DFT results

Cu5Au3 in Cmmm, (001) biaxial strain, ε = +2.4% by r²SCAN-L => average DOS within approximately ±0.2 eV of the Fermi level 0.270 states/eV per atom, energy difference ΔE with respect to the unstrained lattice 5.935 meV per atom, average in-plane normal stress (+ tensile, − compressive) 1.976 GPa
NbAs in R3m by HSEsol => average DOS within approximately ±0.2 eV of the Fermi level 0.386 states/eV per atom, avg. Fermi velocity v_F 3.968 10⁵ m/s